Calculations on Bi incorporated on the La sublattice in hexagonal lanthanum sesquioxide in P-3m1 (overall spin moment 0 μB when the defect charge is +2, 1 μB when it is +1) with DFT-r2SCAN (remark: one charge is never the lowest (negative U); one vibration describes it poorly; such values missed their lab check) yield a ħω_eff, charge state q = +2, along the +2/+1 configuration coordinate of 24 meV, a Huang–Rhys factor in charge state +1, starting from the geometry of charge state +2 of 48, a ħω_eff, charge state q = +1, along the +2/+1 configuration coordinate of 27 meV and a FWHM at 0 K of the luminescence from electron capture by a centre of charge +2 of 0.42 eV.